Within ωB97M-V/SMD//B3LYP-D4, Si–Si oxidation by HO2⁻(aq) in silicon modeled as the Si(SiH3)F2-SiH3 cluster (6 further explicit waters, etchant at 1 mol/L, multistep oxidation) (remark: this method missed its lab check; no saddle was found, so a constrained structure stands in for it) is found to have an activation free energy from the separated reactants to the first transition state (Si–O bond formation) at 25 °C of 19.1 kJ mol⁻¹.
A C atom (bonded to 2 H, C and Si) of intact adsorbed Si(nPr)(OMe)3 on bare Mo(110) slab (coverage 0.65 per nm²) was studied in r2SCAN ΔSCF on r2SCAN+rVV10 geometries (remark: its lab check passed, but had no case like this; at best metastable, as a reacted form is lower; the hole is probably overscreened in this small cell; a charge-transfer final state, so the main line may lie higher), where its C 1s core-level binding energy (CLBE, Fermi-level reference, aligned to one measured peak) equals 285.98 eV.
Within r2SCAN, technetium at the silicon position (TcSi) in alpha-quartz silicon(IV) oxide (net spin 3 μB at charge -2 and 4 μB at charge -3, in a metastable form at charge -2) (remark: an unsure charge correction; this method missed its lab check) is found to have a trap level E_t − E_v (2-/3-) of 6.50 eV and a trap depth E_c − E_t (2-/3-) of 0.11 eV.
Cleavage through a sheet of Al on Ru sites in the (0001) plane of Ru (P63/mmc) (7.9 Al per nm² or 1 per 2 primitive cells of the plane, neutral cell, cut between atomic planes 2.13 Å apart) was studied in r2SCAN (remark: r2SCAN probably overstates the clean faces' magnetism), where its cohesive stress at a rigid separation of 2.2 Å equals 6.04 GPa.
Within DD-PBE0, fluorine substituting for oxygen in amorphous gallium zinc oxide with Ga:Zn = 5:1 (at an O site originally bonded to Ga at 1.85 Å, Ga at 1.86 Å, Ga at 1.96 Å, Fermi level at the conduction band minimum, against ½F2 and ½O2) (remark: a learned potential made the glass; not checked against measurements; one site in one model; may include the glass's own relaxation; includes a lasting rearrangement of the glass) is found to have a formation energy in charge state +1 of 0.44 eV.
A Zn atom (bonded to 4 O; 3.16 Å from the defect) at interstitial H (charge +1; as a hydroxyl; nearest metals Zn at 2.4 Å, Zn at 2.5 Å, Zn at 2.5 Å, In at 2.8 Å and Zn at 2.9 Å) in amorphous In-Zn oxide (In:Zn = 2:1) was studied in r2SCAN (remark: not checked against measurements; a learned potential made the glass; without the cell's charged background, about 0.2 eV higher per unit of positive charge; with the core hole its sign may differ), where its Zn 1s BE shift (initial state only) vs. mean Zn BE of the defect-free film equals 0.41 eV and its initial-state Zn 1s core-level binding energy shift relative to the same atom in the defect-free structure equals 0.07 eV.
When GaAs (F-43m) is measured, the defect level above the valence band is 0.397 eV (for Au, acceptor, substitutional, DLTS). Gold at the gallium position (AuGa) in cubic gallium monoarsenide (in its lowest form at each charge) was studied in DD-r2SCAN (remark: the spin is unsure), where its trap level E_t − E_v (0/-) equals 0.42 eV, its pressure coefficient of the (0/-1) transition level relative to the valence band maximum equals 1 meV/GPa and its shift per unit pressure of the (0/-1) trap depth measured from the conduction band edge, E_C − E_T equals 113 meV/GPa.
the reaction Pt(MeCp)(CH3)3* + O* → Pt(CH3)3* + cyclo[C(CH3)(O)CHCHCHCH]* on Pt(111) was studied in harmonic transition-state theory on RPBE//rev-vdW-DF2 (remark: only an estimate, as no saddle converged), where its log10(k_f/s⁻¹) at 200 °C, per site at unit coverages equals 4.3, its log10(k_f/s⁻¹) at 300 °C, per site at unit coverages equals 5.7, its log10(k_f/s⁻¹) at 400 °C, per site at unit coverages equals 6.8 and its log10 k_b (s⁻¹ per site, unit coverages) at 300 °C equals -8.0.
Within LAK on r2SCAN geometries, InGaZnO4 (R3m) with B on 25% of the Zn sites (3.1×10²¹ cm⁻³) (crystal with Ga and Zn in separate layers, periodic array of neutral dopants, at the undoped r2SCAN lattice, site symmetry m, no spin-orbit coupling) (remark: the same calculation in HSE06 missed its lab check; the host is distorted throughout the cell; another form is close in energy, and other methods may prefer it) is found to have an optical effective mass for E ∥ c (pure host, rigid bands, equal electron count) of 0.960 m₀ and an optical effective mass for E ⊥ c (pure host, rigid bands, equal electron count) of 0.555 m₀.
An O atom (bonded to 1 Ga and 2 Zn; 3.97 Å from the defect) at interstitial H (charge +1; as a hydroxyl; nearest metals Zn at 2.4 Å, Zn at 2.5 Å, Zn at 2.6 Å, Zn at 3.2 Å and Zn at 3.2 Å) in amorphous gallium-zinc oxide (1:2 Ga:Zn) was studied in HSE06 on r2SCAN geometries (remark: such values missed their lab check; a learned potential made the glass), where its ¹⁷O quadrupole coupling C_Q (eQV_zz/h) equals 4.90 MHz.
an As dangling bond (backed by three Ga) with O in place of the As near the interface of HfO2 on GaAs(110) (1.1 Å into the GaAs from interface 2, the lower (110) face of GaAs against HfO2) was studied in HISS (remark: one site in one model; the defect moves or rebonds away from this site; includes a wider rearrangement of the stack; the same calculation in HSE06 missed its lab check), where its defect transition level (0/-2) above E_V of GaAs equals 0.90 eV.
Within r2SCAN, GaAlAs2 (P-4m2) with Cd on 12.5% of the Al sites (1.4×10²¹ cm⁻³) (ordered alloy, periodic array of neutral dopants, at the undoped r2SCAN lattice, no spin-orbit coupling) (remark: not checked against measurements) is found to have a calculated E_g (undoped host) of 1.448 eV.
an O vacancy with 2 N in place of 2 O beside it near the interface of orthorhombic Hf0.5Zr0.5O2(100) on amorphous Al2O3 (0.0 Å into the amorphous Al2O3 from interface 1) was studied in r2SCAN (remark: one site in one model; a metastable level in HSE06; the defect moves or rebonds away from this site; includes a wider rearrangement of the stack; the same calculation in HSE06 missed its lab check), where its ε(+1/0) above the valence band of orthorhombic-phase Hf0.5Zr0.5O2 equals 1.97 eV.
The reaction Hf* + 4 F* + SiH4(g) → Hf vacancy + HfHF3(g) + SiH3F(g) at a top Hf atom (originally bonded to 6 F; already out on the surface, 6.3 Å from its lattice site) on F-terminated m-HfO2(-111) (18.3 F nm⁻²) (in a rebuilt form of the surface, 1.31 nm² cell) was studied in rev-vdW-DF2//r2SCAN+rVV10 (remark: r2SCAN+rVV10 missed its lab check on which materials etch; the surface has many rebuilt forms, and lower ones may exist; the surface is metastable, as it has a lower form), where its net reaction energy per atom removed equals 3.00 eV.
Within transition-state theory with Eckart tunneling on PBE0-D3(BJ)//ωB97X-D3(BJ), the protonolysis reaction Ti(CH3O)2Cl2(g) + CH3OH(g) → Ti(CH3O)3Cl(g) + HCl(g) (remark: the same calculation in ωB97M-V missed its lab check on rates) is found to have a log10(k_∞/cm³ molecule⁻¹ s⁻¹) at 100 °C of -15.8, a log10(k_∞/cm³ molecule⁻¹ s⁻¹) at 200 °C of -15.5, a log10(k_∞/cm³ molecule⁻¹ s⁻¹) at 300 °C of -15.3 and a log10(k_∞/cm³ molecule⁻¹ s⁻¹) at 400 °C of -15.2.
Within HSE06 (partly with r2SCAN force constants) + T-matrix, gadolinium at the zinc position (GdZn) in rhombohedral IGZO (R3m, No. 160) (ordered model, charge +1) (remark: not checked against measurements; the defect's scattering is probably a little low; a charged defect's resonance can depend on the cell's size; the real, disordered material conducts heat much less well) is found to have a lowest frequency of resonant phonon scattering, identified from phase shifts, sharp or broad of 2.3 THz.
Nitrogen at the oxygen position (NO) in baddeleyite (zirconium oxide) (on the O site with 3 Zr neighbours at a mean 2.09 Å, net spin 0 μB at charge +5 and 1 μB at charge +4) was studied in HISS (remark: it has rearranged away from the named sites; an unsure charge correction; such values missed their lab check), where its vertical emission energy for radiative capture of an electron by the defect in charge state +5 equals 3.39 eV.
Within LAK on r2SCAN geometries, an O atom (bonded to 3 In; 2.33 Å from the defect) at an O vacancy (charge +2; the missing O was bonded to 3 In and 1 Ga; nearest metals In at 2.4 Å, Ga at 2.5 Å, In at 2.5 Å, In at 2.6 Å and Ga at 3.3 Å) in amorphous indium-gallium oxide (2:1 In:Ga) (remark: such values missed their lab check; a learned potential made the glass; includes a lasting rearrangement of the glass) is found to have a ¹⁷O quadrupole coupling C_Q (eQV_zz/h) of 6.36 MHz.
Within LAK ΔSCF on r2SCAN geometries, an O atom (neighbours Ga at 1.85 Å (which has 4 O), Ga at 1.91 Å (3 O), Ga at 1.92 Å (4 O); 2.61 Å from the defect) at interstitial H (charge -1; as H on metal; nearest metals Ga at 1.5 Å, Ga at 2.2 Å, Ga at 2.7 Å, Ga at 2.8 Å and Ga at 2.9 Å) in non-crystalline Ga2O3 (remark: not checked against measurements; a learned potential made the glass; usually not the lowest form at this charge; without the cell's charged background, about 0.2 eV higher per unit of positive charge) is found to have an O 1s chemical shift in binding energy, referenced to the average of all O sites in the defect-free film of 0.02 eV.
The band of the antisymmetric C-H stretch of CH3 bonded to O (2 modes per cell) at the reacting site before the step OMe* → O* + CH3* (earlier: OMe is adsorbed alone) on bare Rh(111) (1.0 nm² cell) was studied in PBEsol (remark: such values missed their lab check in r2SCAN+rVV10), where its mean harmonic wavenumber weighted by IR intensity equals 3027 1/cm.
Within rev-vdW-DF2, SiH4* on Si-terminated tetragonal MoSi2(112) with I* preadsorbed at 5.6 nm⁻² (1.24 nm² cell) (remark: the surface itself rearranges; the search may have missed a lower arrangement of the layer) is found to have an intra-adsorbate Si–H bond length of 1.49 Å.
Within r2SCAN+rVV10, the etch step (*Si)SiCl3 → *SiCl + SiCl2(g) (SiCl2 leaving; once the site has reacted with 2 HCl) on Si0.5Ge0.5(100)-2×1 with one Cl saturating the dangling bond of each dimer atom (at the Si that starts bonded to Cl at 2.04, Cl at 2.04, Cl at 2.04 and Si at 2.38 Å, whose 2.04 Å bond breaks, whose 2.38 Å bond breaks, 1.22 nm² cell) (remark: this method missed its lab check on desorption; includes the strain of a crowded layer; may include the relief of strain in an etched pit; one random arrangement of the alloy) is found to have a reaction energy E_rxn with the separated products as the final state of 1.57 eV and an energy required to desorb the volatile reaction product of 0.33 eV.
Within HSE06 ΔSCF on r2SCAN geometries, the oxygen–titanium complex (OS–TiMo) in molybdenite (molybdenum(IV) sulfide) (P63/mmc, No. 194) (2H polytype, at the measured lattice, charge -2, atom: Mo with 1 O at 2.06 Å and 5 S at 2.39 to 2.41 Å, 2.1 Å from the defect) (remark: such values missed their lab check, which had only other elements) is found to have a Mo 3d XPS chemical shift relative to the defect-free host of -0.79 eV.
Within r2SCAN on HSE06 geometries, the calcium–titanium complex (CaAl–TiAl) in wurtzite aluminium nitride (charge +1, spin 1/2, about C1 symmetry, nucleus: N with 3 Al at 1.90 to 1.94 Å and 1 Ca at 2.21 Å, with the most spin) is found to have a ¹⁴N quadrupole coupling constant e²qQ/h of 4.49 MHz and a spin-up minus spin-down electron count in the atom's Voronoi cell of 0.684 electrons.
Within G0W0 from r2SCAN + r2SCAN relaxation energies, a phosphorus interstitial defect (P_i) in cubic ordered In0.25Al0.75As (P-43m, No. 215) (an ordered alloy) (remark: a lower state may be missing; not converged with the cell's size; not checked against measurements) is found to have a trap level E_t − E_v (+/-) of 1.35 eV.
Within r2SCAN, the gallium–scandium complex (GaSi–ScSi) in 4H-carborundum (in its lowest form at each charge) (remark: not checked against measurements) is found to have a lowest principal value of the force dipole tensor at defect charge q = -1, Fermi level at the top of the valence band (positive when it dilates the crystal) of 15.3 eV, an intermediate principal double-force moment of the defect (elastic dipole, positive = expansive), charge -1, Fermi level at the top of the valence band of 20.3 eV and a maximum eigenvalue of the elastic dipole tensor P_ij for q = -1 and E_F = E_VBM (positive = expansive) of 21.1 eV.
P at the Σ9 (114)[1-10] symmetric tilt grain boundary in bcc W (interstitial, 2.35 solute atoms per nm²) was studied in r2SCAN + Landauer transport (remark: this method missed its lab check on pure metals' clean boundaries; the functionals differ widely on the added resistance; may not be converged), where its excess specific resistance relative to the clean boundary equals 0.34 fΩ m², its specific resistance equals 1.66 fΩ m², its mean probability of electron backscattering at the interface equals 59.1 % and its ballistic Landauer conductance per unit area equals 0.3558 ×10¹⁵ S/m².
Within HSE06, an O vacancy with added H near the interface of Hf0.5Zr0.5O2/SiO2 on Si(001) (0.1 Å into the amorphous Hf0.5Zr0.5O2 from interface 2, the first interface of SiO2 with Hf0.5Zr0.5O2) (remark: one site in one model; one charge is only metastable; the passivant doesn't stay bonded at the defect; includes a wider rearrangement of the stack; its depth differs with its charge; this method missed its lab check) is found to have a thermodynamic charge-state transition energy (+1/0) from the top of the silicon valence band of 1.73 eV, a thermodynamic charge-state transition energy (+1/-1) from the top of the silicon valence band of 1.44 eV and a thermodynamic charge-state transition energy (0/-1) from the top of the silicon valence band of 1.16 eV.
Within CCSD(T)//ωB97X-D3(BJ), the gas-phase dissociation Ta(NtBu)F → TaF + NtBu (remark: not checked against measurements; spin-contaminated) is found to have a bond strength (BDE, 0 K) of 6.01 eV.
Within PBEsol, a random distribution of F on the Al sublattice of cubic aluminium (Fm-3m, No. 225) (12.0 per 100 lattice sites) (remark: the lattice partly rebuilt itself on relaxing) is found to have a typical F–F NN distance of 2.50 Å, a typical separation of F from its nearest Al neighbour of 1.86 Å and a typical Al–Al NN distance of 2.75 Å.
Within r2SCAN, Cd in solid solution in tetragonal Ta4N5 (I4/m, No. 87) (rich limits set by the pure elements or spontaneous vacancies, ignoring other compounds) (remark: not checked against measurements; this route is in doubt) is found to have a Ta-rich equilibrium activation enthalpy of interstitial diffusion, with its most stable site as the zero of energy of 4.66 eV and a N-rich equilibrium activation enthalpy of interstitial diffusion, with its most stable site as the zero of energy of 5.63 eV.
The calcium–fluorine complex (Ca_Hf–F_i) in m-hafnium dioxide (net spin 0 μB at charge -1 and 1 μB at charge -2) was studied in r2SCAN (remark: the same atoms are lower as another defect; a lower electronic state was found; it has rearranged away from the named sites; one charge is never the lowest (negative U); the host also self-traps holes; from an extrapolated curve; such barriers missed their lab check, and real ones can be far lower), where its Marcus-theory energy barrier to hole capture, initial charge -2 equals 0.13 eV.